r2SCAN+rVV10 run on As2CdFr4 (space group R-3m) finished: splitting of the top two valence bands = 0.31 eV
r2SCAN meta-GGA run on Cu5PdZn6 (space group Cmmm) finished: interband ε2 at 0.5 eV = 105, interband ε2 at 0.75 eV = 26, interband ε2 at 1 eV = 9.1, interband ε2 at 1.25 eV = 4.4, interband ε2 at 1.5 eV = 2.4, interband ε2 at 2 eV = 1.3
r2SCAN meta-GGA run on Ra6ThO8 (space group Fm-3m) finished: volume per atom = 24 Å^3/atom
r2SCAN meta-GGA run on Cu2Ti2Zn (space group Cmmm) finished: avg. Bader vol. (Ti) = 11.5 Å³, avg. Bader vol. (Cu) = 14.5 Å³, avg. Bader vol. (Zn) = 17.2 Å³